Calculated properties

| compound | case | functional | remark | result |
|---|---|---|---|---|
| silicon (100)-(2×1) with a single hydrogen on each dimer atom | etch step (*Ge)(*Si)(*SiH)SiF + HF(g) + H2O(g) → (*Ge)(*Si)SiF2 + *SiH2 + H2O(g) (HF breaking the Si-Si dimer bond, with H2O as the proton's relay; Ge in place of one of the site's Si neighbours), 1.18 nm² slab cell | rev-vdW-DF2//r2SCAN+rVV10 | r2SCAN+rVV10 missed its lab check on barriers | activation barrier (from the adsorbed state) 1.03 eV; transition-state energy (relative to the separated reactants) 0.29 eV; reverse barrier (from the adsorbed products) 1.91 eV |
| amorphous Al2O3 with 7.2 OH per nm² | reaction O-H* + Ta(NMe2)5 → O-Ta(NMe2)4* + HNMe2 (Ta(NMe2)5 = pentakis(dimethylamido)tantalum), 1.11 nm² cell | r2SCAN+rVV10 | this method missed its lab check on barriers; crowded by its periodic images; includes a rearrangement of the surface; one patch of a glass that a learned potential made; other bonds change too; the slab has a lower form | activation barrier (from the adsorbed state) 0.41 eV |
| hydroxylated m-HfO2(-111) (2.3 terminal OH/nm², 2.3 bridging OH/nm²) | reaction aniline → NHPh* + H* (by N-H scission), in-plane cell area 1.31 nm² | r2SCAN+rVV10 | this method missed its lab check on barriers; the adsorbed and transition states count from slightly different forms of the surface; the reference surface relaxed to a lower form; the surface rearranged as it relaxed | activation barrier (from the adsorbed state) 0.93 eV |
| clean W(110) surface | etch step SF6(g) → 3 F (each on 1 W) + SF3 (near the surface, with no covalent bond to it), where the SF3 is held as a cation (SF6 breaking its S-F bond), 1.13 nm² slab cell | RPBE//r2SCAN+rVV10 | not checked against measurements | activation barrier (from the adsorbed state) 0.31 eV; transition-state energy (relative to the separated reactants) 0.48 eV; reverse barrier 4.13 eV; overall barrier (largest rise from any state to a later one) 0.48 eV |
| amorphous TiO2 with 4.1 OH per 100 Å² of surface | reaction O-H* + Ru(dmbd)(CO)3 → O-Ru(CO)3(dmbd·H)* (Ru(dmbd)(CO)3 = tricarbonyl(2,3-dimethylbutadiene)ruthenium), in-plane cell area 1.46 nm² | rev-vdW-DF2//r2SCAN+rVV10 | r2SCAN+rVV10 missed its lab check on barriers; a lower path may exist; one patch of a glass that a learned potential made | activation barrier (from the adsorbed state) 0.76 eV; transition-state energy (relative to the separated reactants) -0.05 eV |
| β-Si3N4(0001) with 6.0 Cl and 6.0 NH per nm² | reaction Cl* + aniline → NHPh* + HCl, 1.50 nm² cell | r2SCAN+rVV10 | this method missed its lab check on barriers | activation barrier (from the adsorbed state) 1.76 eV; transition-state energy (relative to the separated reactants) 1.34 eV |
| F/TiN(111) (1 ML, adsorbed at the next-layer N sites) | reaction F* + BuSH → SBu* + HF (BuSH = butanethiol), in-plane cell area 0.93 nm² | rev-vdW-DF2//r2SCAN+rVV10 | r2SCAN+rVV10 missed its lab check on barriers | activation barrier (from the adsorbed state) 1.61 eV; transition-state energy (relative to the separated reactants) 1.23 eV |
| amorphous SiO2 slab with an areal density of 4.1 OH per nm² | etch step (*O)SiF3 + HF(g) + HF(g) → *OH + HF(g) + SiF4(g) (HF breaking the last Si-O back bond, with a second HF as the proton's relay; once the site has reacted with 2 HF), initial bond lengths at one Si site: Si–F 1.57, 1.57, 1.57 Å, Si–O 1.59 Å, cell area 1.45 nm² | rev-vdW-DF2//r2SCAN+rVV10 | r2SCAN+rVV10 missed its lab check on barriers; a higher saddle may lie on the way; a lower path may exist; one patch of a glass that a learned potential made; one site of one small amorphous model; the surface is metastable, as it has a lower form | activation barrier (from the adsorbed state) 1.39 eV; transition-state energy (relative to the separated reactants) 0.09 eV; reverse barrier (from the adsorbed products) 0.67 eV; overall barrier (largest rise from any state to a later one, desorption included) 1.39 eV |
| (2×2)-O/Ru(0001) with 1/4 ML of O at hcp sites | reaction Hf(NMe2)4 → Hf(NMe2)3* + NMe2* (Hf(NMe2)4 = tetrakis(dimethylamido)hafnium), in-plane cell area 1.01 nm² | RPBE//r2SCAN+rVV10 | r2SCAN+rVV10 missed its lab check on barriers; crowded by its periodic images; the saddle may be that of another motion | activation barrier (from the adsorbed state) 0.27 eV; transition-state energy (relative to the separated reactants) 1.06 eV |
| clean Mo(110) surface | reaction C4H10N* → C4H9N + H* at a full inhibitor layer of butylamine (bound by BuNH2 → C4H10N* + ½ H2; 5.9 per nm²), in-plane cell area 1.54 nm² | optB88-vdW//r2SCAN+rVV10 | r2SCAN+rVV10 missed its lab check on layers' densities and losses; a lower path may exist | activation barrier 1.03 eV |
| clean Co(0001) surface | reaction HfI4 → HfI3* + I*, in-plane cell area 0.84 nm² | optB88-vdW//r2SCAN+rVV10 | r2SCAN+rVV10 missed its lab check on barriers | activation barrier (from the adsorbed state) 0.27 eV; transition-state energy (relative to the separated reactants) -3.59 eV |
| unpassivated InP(110) surface | etch step NF3(g) → F (on 1 In) + NF2 (on 1 P) (NF3 breaking its N-F bond), 1.47 nm² slab cell | HSE06-D3(BJ)//r2SCAN+rVV10 | not checked against measurements | activation barrier (from the adsorbed state) 0.34 eV; transition-state energy (relative to the separated reactants) 0.12 eV; reverse barrier 2.13 eV; overall barrier (largest rise from any state to a later one) 0.34 eV |
| Si0.5Ge0.5(100)-(2×1), with one H on each dimer atom | etch step (*Ge)(*GeH)(*Si)SiH + Cl2(g) → (*Ge)(*Si)SiHCl + *GeHCl (Cl2 breaking the Si-Ge dimer bond), at a site where one Si atom starts bonded to H at 1.49, Si at 2.36, Ge at 2.40, Ge at 2.45 Å, 1.22 nm² cell | RPBE//r2SCAN+rVV10 | r2SCAN+rVV10 missed its lab check on barriers; a lower path may exist; one random arrangement of the alloy | activation barrier (from the adsorbed state) 0.33 eV; transition-state energy (relative to the separated reactants) 0.43 eV; reverse barrier 2.84 eV; overall barrier (largest rise from any state to a later one) 0.43 eV |
| AlN(10-10) with NH2 on every surface Al and H on every surface N, one per atom | reaction N-H* + N-AlMe2* → (N)2AlMe* + CH4 (later ligand exchange; following N-H* + AlMe3 → N-AlMe2* + CH4; the grafted Al is bonded to one N and one NH2 of the surface), in-plane supercell area 0.93 nm² | rev-vdW-DF2//r2SCAN+rVV10 | r2SCAN+rVV10 missed its lab check on barriers; a higher saddle may lie on the way; a lower path may exist | activation barrier 1.49 eV; reverse barrier (from the adsorbed products) 1.06 eV |
| Ge(111)-F surface | reaction H2(g) + F* → H* + HF(g) (exchange with a surface group; the two bonds swap partners) at a surface Ge atom, in-plane supercell area 1.25 nm² | rev-vdW-DF2//r2SCAN+rVV10 | not checked against measurements | activation barrier (from the adsorbed state) 1.52 eV; transition-state energy (relative to the separated reactants) 1.48 eV |
| amorphous HfOF2 (a-HfOF2) | ligand transfer F* + AlCl(CH3)2 → CH3* + AlFCl(CH3), which hands CH3 to a top Hf atom (originally bonded to 6 F), 1.39 nm² slab cell | HSE06-D3(BJ)//r2SCAN+rVV10 | r2SCAN+rVV10 missed its lab check on barriers; a higher saddle may lie on the way; a lower path may exist; one site of one small amorphous model; the barrier may be largely the molecule's release from another site | activation barrier (from the adsorbed state) 1.34 eV; transition-state energy (relative to the separated reactants) -0.66 eV; reverse barrier (from the adsorbed products) 1.40 eV; overall barrier (largest rise from any state to a later one, desorption included) 2.45 eV |
| amorphous Ta2O5 with 4.7 OH per 100 Å² of surface | reaction Hf(NO3)4 → Hf(NO3)3* + NO3* (with one of the surface's OH pulled off it and onto the Hf), in-plane cell area 1.27 nm² | optB88-vdW//r2SCAN+rVV10 | r2SCAN+rVV10 missed its lab check on barriers; one patch of a glass that a learned potential made; the slab has a lower form | activation barrier (from the adsorbed state) 1.37 eV; transition-state energy (relative to the separated reactants) -1.06 eV |
| bare Cu(100) | etch step CH3Cl(g) → CH3 (on 2 Cu) + Cl (on 4 Cu) (CH3Cl breaking its C-Cl bond), 1.01 nm² cell | RPBE//r2SCAN+rVV10 | not checked against measurements | activation barrier (from the adsorbed state) 0.71 eV; transition-state energy (relative to the separated reactants) 0.91 eV; reverse barrier 1.43 eV; overall barrier (largest rise from any state to a later one) 0.91 eV |
| otherwise H-capped (000-1) surface of the 4H polytype of SiC | reaction H(g) + CH3* → CH4(g) (abstraction by a radical) at a surface C atom, with H bonded to a neighboring C, cell area 0.98 nm² | HSE06-D3(BJ)//r2SCAN+rVV10 with a ωB97M-V cluster correction | r2SCAN+rVV10 missed its lab check on barriers | activation barrier (from the adsorbed state) 1.28 eV; transition-state energy (relative to the separated reactants) 1.31 eV; reverse barrier (from the adsorbed products) 2.34 eV; overall barrier (largest rise from any state to a later one, desorption included) 1.31 eV |
| bare monoclinic ZrO2(-111) | reaction HfCl3* → HfCl2* + Cl* (further dissociation; following HfCl4 → HfCl3* + Cl*; the grafted Hf is bonded to two O of the surface), in-plane supercell area 1.33 nm² | rev-vdW-DF2//r2SCAN+rVV10 | not checked against measurements | activation barrier 0.73 eV; reverse barrier 0.13 eV |
| clean GaN (11-20) facet | reaction SiH4(g) → SiH3* + H* (dissociative adsorption; SiH3 goes to the N atom and H to the Ga atom) at two bonded surface atoms (bare Ga and bare N), in-plane supercell area 1.14 nm² | rev-vdW-DF2//r2SCAN+rVV10 | r2SCAN+rVV10 missed its lab check on barriers | activation barrier (from the adsorbed state) 0.46 eV; transition-state energy (relative to the separated reactants) -0.08 eV; reverse barrier 1.59 eV; overall barrier (largest rise from any state to a later one) 0.46 eV |
| wurtzite CoO(0001) with 5.7 bridging OH per nm² (a model of cobalt's native oxide) | reaction Mo(CO)6 → Mo(CO)5* + CO, 1.40 nm² cell | HSE06-D3(BJ)//r2SCAN+rVV10 | r2SCAN+rVV10 missed its lab check on barriers | activation barrier (from the adsorbed state) 1.42 eV; transition-state energy (relative to the separated reactants) 0.75 eV |
| (01-12) InF3 surface | ligand transfer F* + AlCl(CH3)2 → Cl* + AlF(CH3)2, which hands Cl to a top In atom (originally bonded to 6 F), 1.17 nm² slab cell | RPBE//r2SCAN+rVV10 | r2SCAN+rVV10 missed its lab check on barriers; a higher saddle may lie on the way; a lower path may exist; the barrier may be largely the molecule's release from another site; the saddle may be that of another motion | activation barrier (from the adsorbed state) 1.44 eV; transition-state energy (relative to the separated reactants) 0.26 eV |
| bare θ-TaN(0001), ending in Ta | etch step HBr(g) → Br (on 3 Ta) + H (on 3 Ta) (HBr breaking its H-Br bond), 0.89 nm² slab cell | r2SCAN+rVV10 | not checked against measurements; no saddle was found; the surface is metastable, as it has a lower form | activation barrier (from the start of the path) 0.00 eV |
| Zr2Al2O7 in non-crystalline form | reaction Al-O + H2O → Al-OH + H-O of one molecule with one Al-O bond, for cleavage of one typical Al–O bond of length 1.81 Å, Al center bound to 5 O, departing O bound to 1 Al and 2 Zr, angles at O of 112° and 133° to the bond | r2SCAN on r2SCAN+rVV10 geometries | barely checked against measurements; a learned potential made the glass; other bonds change too; probably about 0.2 eV too low, to judge by coupled cluster on molecules; the search is unsure in glasses with a metal; includes the molecule's move from another atom, where it may react more easily; the attacked bond doesn't fully break; a higher saddle may lie on the way | activation barrier (from the molecule's lowest state beside the bond) 0.43 eV |